Simulation summary

[DFT (r2SCAN)] Ru [P6_3/mmc], complex of an interstitial N atom and a substitutional P_Ru defect, 96-site supercell, 4.45 Å apart, sharing 1 host neighbour, N beside 6 Ru: displacement of P off the lattice site = 0.24 Å